DFT results

transition-state theory on r²SCAN+rVV10 predicts that the reaction [C6H5N]H* + Hf(NEtMe)4 → [C6H5N]Hf(NEtMe)3* + HNEtMe (Hf(NEtMe)4 = tetrakis(ethylmethylamido)hafnium) at a full inhibitor layer of aniline (bound by aniline + OH* → C6H6N* + H2O; 4.2 per nm²), less one molecule per cell, on a-HfO2 with an OH site density of 6.7 sites/nm² (1.19 nm² cell, gas at 10 Pa) (remark: not checked against measurements; crowded by its periodic images; one patch of a glass that a learned potential made; with estimated vibrations) has a log10 of the net rate per site in s⁻¹ at 150 °C, for this reaction in the absence of competing ones of -6.0, a log10 of the net rate per site in s⁻¹ at 250 °C, for this reaction in the absence of competing ones of -5.6 and a log10 of the net rate per site in s⁻¹ at 350 °C, for this reaction in the absence of competing ones of -5.3.
transition-state theory on HSE06-D3(BJ)//r²SCAN+rVV10 gives the reaction HfCl4 → HfCl3* + Cl* on wz-CoO(0001) with 5.7 bridging OH nm⁻², as a model of the native oxide on cobalt (1.40 nm² cell, gas at 10 Pa) (remark: r2SCAN+rVV10 missed its lab check on sticking probabilities; includes a rearrangement of the surface) a log10 of the net rate per site in s⁻¹ at 150 °C, for this reaction in the absence of competing ones of 4.2, a log10 of the net rate per site in s⁻¹ at 250 °C, for this reaction in the absence of competing ones of 4.1, a log10 of the net rate per site in s⁻¹ at 350 °C, for this reaction in the absence of competing ones of 3.9 and a log10 of the net rate per site in s⁻¹ at 450 °C, for this reaction in the absence of competing ones of 3.6.
transition-state theory on rev-vdW-DF2//r²SCAN+rVV10 predicts that the reaction Mo(C6H6)2 → C12H11Mo* + H* (by C-H scission) at a full inhibitor layer of bis(dimethylamino)dimethylsilane (bound by SiMe2(NMe2)2 → SiC4H12N* + C2H6N*; 1.3 per nm²) on clean (110) facet of W (1.48 nm² cell, gas at 10 Pa) (remark: not checked against measurements; a structure isn't fully relaxed; assumes that the H is carried off; the inhibitors move aside, over an unknown barrier; with estimated vibrations) has a log10 of the net rate per site in s⁻¹ at 150 °C, for this reaction in the absence of competing ones of -5.2, a log10 of the net rate per site in s⁻¹ at 250 °C, for this reaction in the absence of competing ones of -4.3 and a log10 of the net rate per site in s⁻¹ at 350 °C, for this reaction in the absence of competing ones of -3.7.
transition-state theory on rev-vdW-DF2//r²SCAN+rVV10 gives the reaction O-H* + MoCl5 → O-MoCl4* + HCl at a full inhibitor layer of isopropanol (bound by iPrOH + OH* → C3H7O* + H2O; 3.6 per nm²), less one molecule per cell, on a-Al2O3 with an OH site density of 7.2 sites/nm² (1.11 nm² cell, gas at 10 Pa) (remark: not checked against measurements; one patch of a glass that a learned potential made; the slab has a lower form; with estimated vibrations) a log10 of the net rate per site in s⁻¹ at 250 °C, for this reaction in the absence of competing ones of -2.3, a log10 of the net rate per site in s⁻¹ at 400 °C, for this reaction in the absence of competing ones of -2.3 and a log10 of the net rate per site in s⁻¹ at 550 °C, for this reaction in the absence of competing ones of -2.3.
transition-state theory on r²SCAN+rVV10 predicts that the reaction [O]* + Mo(NtBu)2(NMe2)2 → NMe2* + [O]Mo(NtBu)2(NMe2) (Mo(NtBu)2(NMe2)2 = bis(tert-butylimido)bis(dimethylamido)molybdenum) at a full inhibitor layer of acetic acid (bound by AcOH → C2H3O* + O* + ½ H2; 3.9 per nm²) on clean (110) facet of Mo (1.54 nm² cell, gas at 10 Pa) (remark: not checked against measurements; no saddle was found; the products lie above the transition state; with estimated vibrations) has a log10 of the net rate per site in s⁻¹ at 150 °C, for this reaction in the absence of competing ones of -29.2, a log10 of the net rate per site in s⁻¹ at 250 °C, for this reaction in the absence of competing ones of -23.1 and a log10 of the net rate per site in s⁻¹ at 350 °C, for this reaction in the absence of competing ones of -19.1.
transition-state theory on rev-vdW-DF2//r²SCAN+rVV10 predicts that the reaction [C4H7O2]* + Ru(EtCp)2 → EtCp* + [C4H7O2]Ru(EtCp) (Ru(EtCp)2 = bis(ethylcyclopentadienyl)ruthenium) at a full inhibitor layer of butanoic acid (bound by nPrCOOH + OH* → C4H7O2* + H2O; 3.4 per nm²), less one molecule per cell, on a-SiO2 with an OH site density of 4.1 sites/nm² (1.45 nm² cell, gas at 10 Pa) (remark: not checked against measurements; from a constrained structure, not a true saddle; one patch of a glass that a learned potential made; the slab has a lower form; with estimated vibrations) has a log10 of the net rate per site in s⁻¹ at 150 °C, for this reaction in the absence of competing ones of -43.8, a log10 of the net rate per site in s⁻¹ at 250 °C, for this reaction in the absence of competing ones of -36.1 and a log10 of the net rate per site in s⁻¹ at 350 °C, for this reaction in the absence of competing ones of -30.8.
transition-state theory on ωB97M-V//r²SCAN+rVV10 gives the reaction HfCpCl3 → Hf(C5H5)Cl2* + Cl* (HfCpCl3 = trichloro(cyclopentadienyl)hafnium) on hydroxylated m-ZrO2(-111) slab carrying 4.5 bridging OH per nm² (1.33 nm² cell, gas at 10 Pa) (remark: r2SCAN+rVV10 missed its lab check on sticking probabilities; includes a rearrangement of the surface; the product can fall back, so it assumes a further step that takes 1 s) a log10 of the net rate per site in s⁻¹ at 150 °C, for this reaction in the absence of competing ones of 2.2, a log10 of the net rate per site in s⁻¹ at 250 °C, for this reaction in the absence of competing ones of 1.9, a log10 of the net rate per site in s⁻¹ at 350 °C, for this reaction in the absence of competing ones of 1.5 and a log10 of the net rate per site in s⁻¹ at 450 °C, for this reaction in the absence of competing ones of 1.2.
transition-state theory on r²SCAN+rVV10 predicts that the reaction Si(nBu)(OH)3 → Si(nBu)(OH)2* + OH* (Si(nBu)(OH)3 = butyltrihydroxysilane) on clean (0001) facet of Ru (1.01 nm² cell, gas at 10 Pa) (remark: this method missed its lab check on sticking probabilities; the product can fall back, so it assumes a further step that takes 1 s) has a log10 of the net rate per site in s⁻¹ at 150 °C, for this reaction in the absence of competing ones of 2.5, a log10 of the net rate per site in s⁻¹ at 250 °C, for this reaction in the absence of competing ones of 1.8, a log10 of the net rate per site in s⁻¹ at 350 °C, for this reaction in the absence of competing ones of -0.3 and a log10 of the net rate per site in s⁻¹ at 450 °C, for this reaction in the absence of competing ones of -2.5.
transition-state theory on optB88-vdW//r²SCAN+rVV10 predicts that the reaction Mo(CO)6 → MoC6O6(NH2)* (in which the surface's Si-N bond parts, with what it took from the surface in brackets) at a full inhibitor layer of 2,2,6,6-tetramethyl-3,5-heptanedione (enol) (bound by Hthd + NH2* → C11H19O2* + NH3; 1.7 per nm²) on amorphous Si3N4 with 4.3 NH2 and 4.3 NH per nm² (1.16 nm² cell, gas at 10 Pa) (remark: not checked against measurements; from a constrained structure, not a true saddle; its edge-sharing tetrahedra may be unusually reactive; one patch of a glass that a learned potential made; the final products' energy is unknown; the slab has a lower form; with estimated vibrations) has a log10 of the net rate per site in s⁻¹ at 150 °C, for this reaction in the absence of competing ones of -50.3, a log10 of the net rate per site in s⁻¹ at 250 °C, for this reaction in the absence of competing ones of -40.8 and a log10 of the net rate per site in s⁻¹ at 350 °C, for this reaction in the absence of competing ones of -34.3.
transition-state theory on optB88-vdW//r²SCAN+rVV10 predicts that the reaction O-H* + MoO2Br2 → O-MoO2Br* + HBr on amorphous TiO2 with 4.1 OH per nm² (1.46 nm² cell, gas at 10 Pa) (remark: r2SCAN+rVV10 missed its lab check on sticking probabilities; a higher saddle may lie on the way; a lower path may exist; one patch of a glass that a learned potential made) has a log10 of the net rate per site in s⁻¹ at 150 °C, for this reaction in the absence of competing ones of 4.2, a log10 of the net rate per site in s⁻¹ at 250 °C, for this reaction in the absence of competing ones of 4.1, a log10 of the net rate per site in s⁻¹ at 350 °C, for this reaction in the absence of competing ones of 4.0 and a log10 of the net rate per site in s⁻¹ at 450 °C, for this reaction in the absence of competing ones of 3.8.
transition-state theory on r²SCAN+rVV10 predicts that the reaction [C4H12NSi]* + Hf(NMe2)4 → NMe2* + [C4H12NSi]Hf(NMe2)3* (Hf(NMe2)4 = tetrakis(dimethylamido)hafnium) at a full inhibitor layer of bis(dimethylamino)dimethylsilane (bound by SiMe2(NMe2)2 → SiC4H12N* + C2H6N*; 1.1 per nm²) on clean TiN(100) surface (1.78 nm² cell, gas at 10 Pa) (remark: not checked against measurements; a higher saddle may lie on the way; an unconfirmed saddle; other bonds change too; the product can fall back, so it assumes a further step that takes 1 s; with estimated vibrations) has a log10 of the net rate per site in s⁻¹ at 150 °C, for this reaction in the absence of competing ones of -30.6, a log10 of the net rate per site in s⁻¹ at 250 °C, for this reaction in the absence of competing ones of -28.7 and a log10 of the net rate per site in s⁻¹ at 350 °C, for this reaction in the absence of competing ones of -27.4.
transition-state theory on HSE06-D3(BJ)//r²SCAN+rVV10 gives the reaction N-H* + Ru(EtCp)(dmpd) → N-Ru(dmpd)* + EtCpH (Ru(EtCp)(dmpd) = (2,4-dimethylpentadienyl)(ethylcyclopentadienyl)ruthenium) on AlN(0001) slab in which three of every four top aluminum atoms carry NH2 and the fourth carries NH3 (1.00 nm² cell, gas at 10 Pa) (remark: r2SCAN+rVV10 missed its lab check on sticking probabilities; an upper limit; crowded by its periodic images; the polar slab has an unscreened field; with estimated vibrations) a log10 of the net rate per site in s⁻¹ at 150 °C, for this reaction in the absence of competing ones of -36.3, a log10 of the net rate per site in s⁻¹ at 250 °C, for this reaction in the absence of competing ones of -29.6, a log10 of the net rate per site in s⁻¹ at 350 °C, for this reaction in the absence of competing ones of -25.0 and a log10 of the net rate per site in s⁻¹ at 450 °C, for this reaction in the absence of competing ones of -21.7.